Task: estimate the transition-state theory on HSE06-D3(BJ)//r²SCAN+rVV10 result for MoO2Cl2 adsorbed on a full inhibitor layer of acetic acid (bound by AcOH + OH* → C2H3O2* + H2O; 3.4 per nm²) on native oxide of tungsten, modeled as amorphous WO3 with 4.1 OH per nm² (supercell area 1.46 nm², p_gas = 10 Pa) (remark: not checked against measurements; one patch of a glass that a learned potential made; with estimated vibrations).
Answer: log10 of the equilibrium fractional coverage by the intact molecule at 400 °C, ignoring reactions -6.5

Q: What does transition-state theory on optB88-vdW//r²SCAN+rVV10 give for MoCl5 adsorbed on a full inhibitor layer of 1-hexyne (bound by BuCCH → C6H9* + ½ H2; 5.6 per nm²) on pristine TiN(100) (supercell area 1.78 nm², p_gas = 10 Pa) (remark: not checked against measurements; it binds more strongly between the inhibitors; the adsorbed precursor is ionized, so this holds only at about one per cell; with estimated vibrations)?
A: The log10 of the equilibrium fractional coverage by the intact molecule at 400 °C, ignoring reactions is -4.8.

Q: What does transition-state theory on r²SCAN+rVV10 give for AlCl3 adsorbed on methylated amorphous SiO2 as a model for SiOCH, with 2.8 Si–CH3 nm⁻² and 1.4 OH nm⁻² (supercell area 1.45 nm², p_gas = 10 Pa) (remark: not checked against measurements; one patch of a glass that a learned potential made; the slab may have a lower form)?
A: The log10 of the equilibrium fractional coverage by the intact molecule at 250 °C, ignoring reactions is -0.2.

Q: What does transition-state theory on optB88-vdW//r²SCAN+rVV10 give for MoCl5 adsorbed on a full inhibitor layer of butanethiol (bound by BuSH → C4H9S* + H*; 5.1 per nm²) on bare C54-TiSi2(001) (1.57 nm² cell, gas at 10 Pa) (remark: not checked against measurements; each molecule is taken to wait as the bound ion; the adsorbed precursor is ionized, so this holds only at about one per cell; the slab has a lower form; with estimated vibrations)?
A: The log10 of the equilibrium fractional coverage by the intact molecule at 400 °C, ignoring reactions is -2.2.

Task: estimate the transition-state theory on optB88-vdW//r²SCAN+rVV10 result for (cyclopentadienyl)tris(dimethylamido)hafnium adsorbed on a full inhibitor layer of isopropanol (bound by iPrOH + OH* → C3H7O* + H2O; 5.0 per nm²), less one molecule per cell, on amorphous HfO2 with 6.7×10¹⁴ OH/cm² (supercell area 1.19 nm², p_gas = 10 Pa) (remark: not checked against measurements; one patch of a glass that a learned potential made; with estimated vibrations).
Answer: log10 of the equilibrium fractional coverage by the intact molecule at 250 °C, ignoring reactions -7.0

Task: estimate the transition-state theory on optB88-vdW//r²SCAN+rVV10 result for bis(cyclopentadienyl)dihydridomolybdenum adsorbed on amorphous Al2O3 with 7.2×10¹⁴ OH/cm² (supercell area 1.11 nm², p_gas = 10 Pa) (remark: not checked against measurements; one patch of a glass that a learned potential made; the slab has a lower form).
Answer: log10 of the equilibrium fractional coverage by the intact molecule at 250 °C, ignoring reactions -2.2

Task: estimate the transition-state theory on rev-vdW-DF2//r²SCAN+rVV10 result for H2O adsorbed on a full inhibitor layer of 3-hexyne (bound by hexyne → C6H9* + ½ H2; 3.4 per nm²) on bare W(110) surface (supercell area 1.48 nm², p_gas = 10 Pa) (remark: r2SCAN+rVV10 missed its lab check on layers' densities and losses).
Answer: log10 of the equilibrium fractional coverage by the intact molecule at 250 °C, ignoring reactions -10.2

Q: What does transition-state theory on rev-vdW-DF2//r²SCAN+rVV10 give for tetrakis(dimethylamido)hafnium adsorbed on a full inhibitor layer of 3-hexyne (bound by hexyne → C6H9* + ½ H2; 2.7 per nm²) on bare Cu(111) surface (supercell area 1.48 nm², p_gas = 10 Pa) (remark: not checked against measurements; with estimated vibrations)?
A: The log10 of the equilibrium fractional coverage by the intact molecule at 250 °C, ignoring reactions is -10.7.

Task: estimate the transition-state theory on r²SCAN+rVV10 result for trichloro(cyclopentadienyl)hafnium adsorbed on bare Mo(110) (1.12 nm² cell, gas at 10 Pa) (remark: the adsorbed molecule has a nearly broken bond).
Answer: log10 of the equilibrium fractional coverage by the intact molecule at 250 °C, ignoring reactions 0.0

Task: estimate the transition-state theory on rev-vdW-DF2//r²SCAN+rVV10 result for MoCl5 adsorbed on a full inhibitor layer of butylphosphonic acid (bound by BuPO3H2 + OH* → PC4H10O3* + H2O; 4.7 per nm²) on amorphous Ta2O5 with 4.7×10¹⁴ OH/cm² (supercell area 1.27 nm², p_gas = 10 Pa) (remark: not checked against measurements; one patch of a glass that a learned potential made; the slab has a lower form; with estimated vibrations).
Answer: log10 of the equilibrium fractional coverage by the intact molecule at 400 °C, ignoring reactions -9.5

Task: estimate the transition-state theory on r²SCAN+rVV10 result for bis(ethylcyclopentadienyl)ruthenium adsorbed on a full inhibitor layer of trimethylamine (bound by NMe3 → C3H8N* + ½ H2; 3.2 per nm²), less one molecule per cell, on bare Ru(0001) surface (supercell area 1.57 nm², p_gas = 10 Pa) (remark: not checked against measurements; with estimated vibrations).
Answer: log10 of the equilibrium fractional coverage by the intact molecule at 250 °C, ignoring reactions -5.7

Task: estimate the transition-state theory on r²SCAN+rVV10 result for (2,4-dimethylpentadienyl)(ethylcyclopentadienyl)ruthenium adsorbed on a full inhibitor layer of butanal (bound by butanal → C4H8O*; 0.9 per nm²) on NH2/NH-terminated amorphous Si3N4 (4.3 NH2/nm², 4.3 NH/nm²) (supercell area 1.16 nm², p_gas = 10 Pa) (remark: not checked against measurements; crowded by its periodic images; one patch of a glass that a learned potential made; the slab has a lower form; with estimated vibrations).
Answer: log10 of the equilibrium fractional coverage by the intact molecule at 250 °C, ignoring reactions -5.9